Simulation summary

crystal	space group	theory	magnetization M [μB per atom]
KVOF$_3$	C2/m, #12	r2SCAN+U	0.00
Pd$_{13}$Zn$_2$	P-1, #2	r2SCAN	0.16
Co$_5$Ir$_2$	C2/m, #12	r2SCAN	1.66
orthorhombic CeCo2Al8	Pbam	r2SCAN	0.00